Calculated properties

Q: What does r²SCAN+U+rVV10 give for BaNi₂Fe₈O₁₃(TeO₃)₂ (R3)?
A: The shear modulus of elasticity is 44 GPa and the Young's modulus of elasticity is 111 GPa.

Q: What does r²SCAN+rVV10 give for La4BiSbO10 (P21) (no spin)?
A: The volumetric mass density is 7.19 g/cm^3 and the atomisation energy per atom is 6.16 eV per atom.

Task: estimate the r2SCAN result for YPt₄In (C2/m).
Answer: magnetic moment 0.00 Bohr magnetons per atom

Task: estimate the r²SCAN+U result for Cu5MnO4 (P-1).
Answer: magnetic moment 0.00 Bohr magnetons per atom

Task: estimate the r2SCAN result for Ti₄VGa (P2₁/m).
Answer: volumetric mass density 5.31 g/cm^3, atomisation energy per atom 4.59 eV per atom and DOS at E_F 0.845 per eV per atom

Task: estimate the r²SCAN+rVV10 result for CuAu₅Se₃ (P1).
Answer: ΔH_f -0.06 eV per atom

Task: estimate the r2SCAN result for the (110) surface of LiCuFe3Se4 (P-43m) (remark: may be polar).
Answer: surface energy γ 0.41 J/m^2

Task: estimate the r²SCAN+rVV10 result for MgPNS₂ (Pna2₁).
Answer: ΔH_f -0.88 eV per atom